Computed values

1. VIr3Al2 (P4/mmm): DFT (r2SCAN) plasma frequency ωp 4.56 eV, r.m.s. Fermi speed 6.37 ×10⁵ m/s, ρ0λ product 16.4 ×10⁻¹⁶ Ω m², minimum plasma energy ħω_p 4.24 eV, largest intraband plasma frequency 5.16 eV, figure of merit ρλ along the optimal transport axis 13.4 ×10⁻¹⁶ Ω m²
2. Sr2Ni4GaGe3 (P-4m2, tetragonal): DFT (r2SCAN) plasma frequency ωp 4.22 eV, r.m.s. Fermi speed 4.35 ×10⁵ m/s, ρ0λ product 12.5 ×10⁻¹⁶ Ω m², minimum plasma energy ħω_p 3.13 eV, largest intraband plasma frequency 4.67 eV, figure of merit ρλ along the optimal transport axis 10.0 ×10⁻¹⁶ Ω m²
3. Ni5Rh2Zn (Fmmm, orthorhombic): DFT (r2SCAN) plasma frequency ωp 5.18 eV, r.m.s. Fermi speed 4.16 ×10⁵ m/s, ρ0λ product 9.30 ×10⁻¹⁶ Ω m², minimum plasma energy ħω_p 4.99 eV, largest intraband plasma frequency 5.28 eV, figure of merit ρλ along the optimal transport axis 8.19 ×10⁻¹⁶ Ω m²
4. Sc13Ga2 (P-1, triclinic): DFT (r2SCAN) plasma frequency ωp 0.99 eV, r.m.s. Fermi speed 0.96 ×10⁵ m/s, ρ0λ product 53.0 ×10⁻¹⁶ Ω m², minimum plasma energy ħω_p 0.92 eV, largest intraband plasma frequency 1.11 eV, figure of merit ρλ along the optimal transport axis 45.0 ×10⁻¹⁶ Ω m²
5. Zr3Zn4Se (I4/mcm): DFT (r2SCAN) plasma frequency ωp 3.19 eV, r.m.s. Fermi speed 3.23 ×10⁵ m/s, ρ0λ product 17.6 ×10⁻¹⁶ Ω m², minimum plasma energy ħω_p 2.88 eV, largest intraband plasma frequency 3.73 eV, figure of merit ρλ along the optimal transport axis 13.3 ×10⁻¹⁶ Ω m²
6. Rh2Te (P-62m): DFT (r2SCAN) plasma frequency ωp 2.43 eV, r.m.s. Fermi speed 3.09 ×10⁵ m/s, ρ0λ product 27.3 ×10⁻¹⁶ Ω m², minimum plasma energy ħω_p 2.41 eV, largest intraband plasma frequency 2.46 eV, figure of merit ρλ along the optimal transport axis 24.6 ×10⁻¹⁶ Ω m²
7. SrPdAl11 (C2/m, monoclinic): DFT (r2SCAN) plasma frequency ωp 6.09 eV, r.m.s. Fermi speed 8.61 ×10⁵ m/s, ρ0λ product 12.3 ×10⁻¹⁶ Ω m², minimum plasma energy ħω_p 4.81 eV, largest intraband plasma frequency 7.34 eV, figure of merit ρλ along the optimal transport axis 8.85 ×10⁻¹⁶ Ω m²
8. Sc6Pt5Ga (P2/m, monoclinic): DFT (r2SCAN) plasma frequency ωp 4.73 eV, r.m.s. Fermi speed 5.27 ×10⁵ m/s, ρ0λ product 12.4 ×10⁻¹⁶ Ω m², minimum plasma energy ħω_p 4.38 eV, largest intraband plasma frequency 5.03 eV, figure of merit ρλ along the optimal transport axis 11.0 ×10⁻¹⁶ Ω m²
9. ScHf2N3 (P-3m1): DFT (r2SCAN) plasma frequency ωp 6.95 eV, r.m.s. Fermi speed 9.24 ×10⁵ m/s, ρ0λ product 9.71 ×10⁻¹⁶ Ω m², minimum plasma energy ħω_p 6.28 eV, largest intraband plasma frequency 7.26 eV, figure of merit ρλ along the optimal transport axis 8.93 ×10⁻¹⁶ Ω m²
10. ScPd2Au (P4/mmm, tetragonal): DFT (r2SCAN) plasma frequency ωp 2.84 eV, r.m.s. Fermi speed 5.08 ×10⁵ m/s, ρ0λ product 38.4 ×10⁻¹⁶ Ω m², minimum plasma energy ħω_p 2.80 eV, largest intraband plasma frequency 2.92 eV, figure of merit ρλ along the optimal transport axis 34.3 ×10⁻¹⁶ Ω m²
11. Sc4Nb2Sn3N3 (C2/c, monoclinic): DFT (r2SCAN) plasma frequency ωp 2.90 eV, r.m.s. Fermi speed 3.75 ×10⁵ m/s, ρ0λ product 24.6 ×10⁻¹⁶ Ω m², minimum plasma energy ħω_p 1.69 eV, largest intraband plasma frequency 3.61 eV, figure of merit ρλ along the optimal transport axis 17.6 ×10⁻¹⁶ Ω m²
12. Zr2Ni4AlSi3 (P-4m2, tetragonal): DFT (r2SCAN) plasma frequency ωp 4.37 eV, r.m.s. Fermi speed 4.89 ×10⁵ m/s, ρ0λ product 13.3 ×10⁻¹⁶ Ω m², minimum plasma energy ħω_p 3.85 eV, largest intraband plasma frequency 4.61 eV, figure of merit ρλ along the optimal transport axis 11.6 ×10⁻¹⁶ Ω m²
13. Ca3AgGe3 (C2/m, monoclinic): DFT (r2SCAN) plasma frequency ωp 2.55 eV, r.m.s. Fermi speed 5.24 ×10⁵ m/s, ρ0λ product 41.5 ×10⁻¹⁶ Ω m², minimum plasma energy ħω_p 1.11 eV, largest intraband plasma frequency 3.51 eV, figure of merit ρλ along the optimal transport axis 23.8 ×10⁻¹⁶ Ω m²
14. Mg5Pd4In (P4/mmm): DFT (r2SCAN) plasma frequency ωp 6.32 eV, r.m.s. Fermi speed 8.52 ×10⁵ m/s, ρ0λ product 11.9 ×10⁻¹⁶ Ω m², minimum plasma energy ħω_p 6.23 eV, largest intraband plasma frequency 6.48 eV, figure of merit ρλ along the optimal transport axis 11.3 ×10⁻¹⁶ Ω m²
15. MgCu3Zn9 (C2/m, monoclinic): DFT (r2SCAN) plasma frequency ωp 5.61 eV, r.m.s. Fermi speed 8.42 ×10⁵ m/s, ρ0λ product 14.4 ×10⁻¹⁶ Ω m², minimum plasma energy ħω_p 5.36 eV, largest intraband plasma frequency 5.96 eV, figure of merit ρλ along the optimal transport axis 12.6 ×10⁻¹⁶ Ω m²
16. Ti4C2P (Cmcm, orthorhombic): DFT (r2SCAN) plasma frequency ωp 2.74 eV, r.m.s. Fermi speed 3.10 ×10⁵ m/s, ρ0λ product 21.6 ×10⁻¹⁶ Ω m², minimum plasma energy ħω_p 2.29 eV, largest intraband plasma frequency 3.31 eV, figure of merit ρλ along the optimal transport axis 15.0 ×10⁻¹⁶ Ω m²
17. Ra3GaN3 (P6_3/m, hexagonal): r²SCAN+rVV10 plasma frequency ωp 0.34 eV, r.m.s. Fermi speed 2.54 ×10⁵ m/s, minimum plasma energy ħω_p 0.27 eV, largest intraband plasma frequency 0.37 eV
18. TiVZn (P2_1/m, monoclinic): DFT (r2SCAN) plasma frequency ωp 1.46 eV, r.m.s. Fermi speed 1.71 ×10⁵ m/s, ρ0λ product 42.8 ×10⁻¹⁶ Ω m², minimum plasma energy ħω_p 1.16 eV, largest intraband plasma frequency 1.77 eV, figure of merit ρλ along the optimal transport axis 32.5 ×10⁻¹⁶ Ω m²
19. ScPtP (P-6m2, hexagonal): DFT (r2SCAN) plasma frequency ωp 4.43 eV, r.m.s. Fermi speed 5.85 ×10⁵ m/s, ρ0λ product 15.7 ×10⁻¹⁶ Ω m², minimum plasma energy ħω_p 4.26 eV, largest intraband plasma frequency 4.75 eV, figure of merit ρλ along the optimal transport axis 12.7 ×10⁻¹⁶ Ω m²
20. V5Mo3 (Cmmm, orthorhombic): DFT (r2SCAN) plasma frequency ωp 6.62 eV, r.m.s. Fermi speed 4.74 ×10⁵ m/s, ρ0λ product 5.80 ×10⁻¹⁶ Ω m², minimum plasma energy ħω_p 6.37 eV, largest intraband plasma frequency 6.74 eV, figure of merit ρλ along the optimal transport axis 5.38 ×10⁻¹⁶ Ω m²
21. CaAuBi (F-43m, cubic): r²SCAN+rVV10 plasma frequency ωp 1.74 eV, r.m.s. Fermi speed 5.76 ×10⁵ m/s, ρ0λ product 95.9 ×10⁻¹⁶ Ω m²
22. CuCoSe4 (P2_1/c, monoclinic): DFT (r2SCAN) plasma frequency ωp 2.38 eV, r.m.s. Fermi speed 3.36 ×10⁵ m/s, ρ0λ product 32.4 ×10⁻¹⁶ Ω m², minimum plasma energy ħω_p 2.32 eV, largest intraband plasma frequency 2.49 eV, figure of merit ρλ along the optimal transport axis 31.7 ×10⁻¹⁶ Ω m²
23. AuBi2 (Pa-3, cubic): r²SCAN+rVV10 plasma frequency ωp 4.94 eV, r.m.s. Fermi speed 7.80 ×10⁵ m/s, ρ0λ product 16.5 ×10⁻¹⁶ Ω m²
24. Y6Pd2Al (Immm, orthorhombic): DFT (r2SCAN) plasma frequency ωp 1.56 eV, r.m.s. Fermi speed 1.90 ×10⁵ m/s, ρ0λ product 42.0 ×10⁻¹⁶ Ω m², minimum plasma energy ħω_p 1.36 eV, largest intraband plasma frequency 1.75 eV, figure of merit ρλ along the optimal transport axis 34.1 ×10⁻¹⁶ Ω m²